compound; symmetry; case; functional; remark; result
W2Ta3C5; Immm; (001) face, 15.5 Å thick film; BEEF-vdW; -; electronic DOS in a window of about ±0.2 eV centered on the Fermi energy 0.388 states/eV per atom
MoNb; Pm-3m; (110) face, 9.0 Å thick film; WC; -; electronic DOS in a window of about ±0.2 eV centered on the Fermi energy 0.869 states/eV per atom
La2Pd6P; -; (0001) film, about 11 Å thick (on the ordered crystal's own axes), with Cu for the outermost Pd; WC; -; electronic DOS in a window of about ±0.2 eV centered on the Fermi energy 0.536 states/eV per atom
Pt5B2; C2/c; (110) face, 9.0 Å thick film; HSE; -; electronic DOS in a window of about ±0.2 eV centered on the Fermi energy 0.285 states/eV per atom
WCo; R-3m; -; PBEsol+SOC; -; "electronic DOS in a window of about ±0.2 eV centered on the Fermi energy 1.150 states/eV per atom; highest spin magnetic moment among all atomic sites 0.684 μB; largest orbital moment magnitude on any atom 0.060 μB"
Pt3AgCu8; -; (001) film, about 13 Å thick ({111} on the underlying cubic axes), with Co for the outermost Cu; HISS; doubtful: the cells may differ in a second way, such as a distortion that only some of them made, so their differences needn't come from the stated change; electronic DOS in a window of about ±0.2 eV centered on the Fermi energy 0.270 states/eV per atom
InGeTe2; R-3m; (11-20) face, 8.5 Å thick film; DFT-LDA; -; electronic DOS in a window of about ±0.2 eV centered on the Fermi energy 0.251 states/eV per atom
Ni2PtSc3; P4/mmm; (101) face, 12.0 Å thick film; BEEF-vdW; -; electronic DOS in a window of about ±0.2 eV centered on the Fermi energy 0.729 states/eV per atom
Cu9Ag; Pmmm; (110) face, 6.3 Å thick film; r²SCAN; doubtful; electronic DOS in a window of about ±0.2 eV centered on the Fermi energy 0.280 states/eV per atom
WOF3; Cmcm; 2D form, 1 monolayer; vdW-DF2; -; electronic DOS in a window of about ±0.2 eV centered on the Fermi energy 0.830 states/eV per atom
Ga4Rh5Fe; P4/mmm; -; BEEF-vdW; -; "electronic DOS in a window of about ±0.2 eV centered on the Fermi energy 0.461 states/eV per atom; spin polarisation near the Fermi level -44.37 %; highest spin magnetic moment among all atomic sites 3.133 μB"
U2RhC2; I4/mmm; (001) surface, 12.3 Å film; optB86b-vdW; -; "electronic DOS in a window of about ±0.2 eV centered on the Fermi energy 1.671 states/eV per atom; spin polarisation near the Fermi level 60.23 %; highest spin magnetic moment among all atomic sites 1.225 μB"
MoTa4; I4/m; (100) face, 10.9 Å thick film; GGA-PBEsol; -; electronic DOS in a window of about ±0.2 eV centered on the Fermi energy 1.034 states/eV per atom
SnAs (tin arsenide); -; (100)-oriented slab, thickness ~8 Å, In replacing the outermost Sn atoms; GGA-PBEsol; doubtful; electronic DOS in a window of about ±0.2 eV centered on the Fermi energy 0.377 states/eV per atom
MgLa2Y; I-4m2; (100) surface, 4.9 Å film; HSE; -; electronic DOS in a window of about ±0.2 eV centered on the Fermi energy 1.045 states/eV per atom
In2Hf; I41/amd; (001) face, 20.1 Å thick film; r²SCAN; -; electronic DOS in a window of about ±0.2 eV centered on the Fermi energy 0.341 states/eV per atom
Ag4Zn5Al; P4/mmm; (110) surface, 7.9 Å film; HSE; -; electronic DOS in a window of about ±0.2 eV centered on the Fermi energy 0.277 states/eV per atom
Cu3Ag; Imma; (001) face, 14.7 Å thick film; HSE; doubtful; electronic DOS in a window of about ±0.2 eV centered on the Fermi energy 0.222 states/eV per atom
Al2IrLa; Cmcm; (001) face, 14.6 Å thick film; EV93; -; electronic DOS in a window of about ±0.2 eV centered on the Fermi energy 0.639 states/eV per atom
MnCuSrTe3; P21/m; (010) face, 8.3 Å thick film; HSE; -; "electronic DOS in a window of about ±0.2 eV centered on the Fermi energy 0.225 states/eV per atom; spin polarisation near the Fermi level 97.83 %; highest spin magnetic moment among all atomic sites 4.426 μB"
SrPtGa; P-6m2; (11-20) surface, 10.8 Å film; MGGAC; doubtful; electronic DOS in a window of about ±0.2 eV centered on the Fermi energy 0.476 states/eV per atom
L21 GaNi2Nb; -; (110) face, 4.2 Å thick film; MS1; -; electronic DOS in a window of about ±0.2 eV centered on the Fermi energy 0.734 states/eV per atom
TiGaAl; I41/amd; (001) surface, 6.0 Å film; DFT-LDA; -; electronic DOS in a window of about ±0.2 eV centered on the Fermi energy 0.457 states/eV per atom
Al2CuNi2Pt; P4mm; (110) face, 6.2 Å thick film; WC; doubtful; electronic DOS in a window of about ±0.2 eV centered on the Fermi energy 0.634 states/eV per atom
V3C2; Cmcm; (010) face, 9.3 Å thick film; r²SCAN; -; electronic DOS in a window of about ±0.2 eV centered on the Fermi energy 0.658 states/eV per atom
AlGaTa4C2; P-6m2; (11-20) face, 7.7 Å thick film; HSE; -; electronic DOS in a window of about ±0.2 eV centered on the Fermi energy 0.444 states/eV per atom
Cu2GeTe3; Imm2; (010) surface, 12.6 Å film; HSE12s; -; electronic DOS in a window of about ±0.2 eV centered on the Fermi energy 0.062 states/eV per atom
AlCu3; P3m1; (11-20) face, 6.6 Å thick film; r²SCAN; -; electronic DOS in a window of about ±0.2 eV centered on the Fermi energy 0.233 states/eV per atom
Co2PtNiAl2; P4mm; (110) surface, 3.9 Å film; GGA-PBEsol; -; "electronic DOS in a window of about ±0.2 eV centered on the Fermi energy 1.189 states/eV per atom; spin polarisation near the Fermi level -48.79 %; highest spin magnetic moment among all atomic sites 1.179 μB"
CoIr; I41/amd; (001) face, 3.7 Å thick film; r²SCAN; -; "electronic DOS in a window of about ±0.2 eV centered on the Fermi energy 1.071 states/eV per atom; spin polarisation near the Fermi level 0.47 %; highest spin magnetic moment among all atomic sites 2.023 μB"
Cu7Pt5; C2/m; (010) face, 12.1 Å thick film; GGA-PBEsol; -; electronic DOS in a window of about ±0.2 eV centered on the Fermi energy 0.674 states/eV per atom
FeTi4; I4/m; (101) face, 11.0 Å thick film; MS-PBEl; -; electronic DOS in a window of about ±0.2 eV centered on the Fermi energy 1.058 states/eV per atom